crystal; case; method; remark; result
clean (110)-oriented RuAl surface; "surface Ru atom (bonded to 6 Al and 4 Ru, and to C and O of the adsorbate; 0.1 Å above the adsorbate-free surface's top heavy atom) beside intact adsorbed HCOOH, adsorbed at a surface density of 1.00 × 10¹⁴ per cm²"; r²SCAN+rVV10; at best metastable, as a reacted form is lower; "smallest bond length d(Ru–Al) 2.54 Å; distance from Ru to its farthest bonded Al neighbor 2.74 Å; smallest bonded Ru–Ru distance 2.90 Å; length of the longest ruthenium–ruthenium bond 3.04 Å; bond length between surface Ru and adsorbate C 2.05 Å; bond length between surface Ru and adsorbate O 2.23 Å"
N(CH3)2 adsorbate on Al3Ti(110), Al-terminated; -; rev-vdW-DF2; -; "net QTAIM charge on the adsorbate -0.94 e; work function change upon adsorption at one adsorbate per 1.4 nm² -0.36 eV; highest-frequency harmonic mode of the adsorbate 2997 1/cm"
amorphous Ga2O3 (a-Ga2O3); "Ga atom (bonded to 5 O; 3.68 Å from the defect) at an O vacancy holding two H (charge +2; as one H on metal and a hydroxyl; the missing O was bonded to 3 Ga; nearest metals Ga at 1.8 Å, Ga at 1.8 Å, Ga at 2.6 Å, Ga at 3.1 Å and Ga at 3.5 Å)"; DFT-r2SCAN; "such values missed their lab check; a learned potential made the glass"; "nuclear quadrupole coupling constant C_Q of ⁷¹Ga -17.1 MHz; EFG asymmetry parameter η 0.66"
GaN (wurtzite), In content 16.7% of cation sites; (0001) film, biaxial strain ε = -2%, one quasi-random cation arrangement in a Ga40In8N48 cell; r²SCAN+rVV10; -; "average Bader charge of Ga 1.67 e; average Bader charge of In 1.57 e; average Bader charge of N -1.65 e"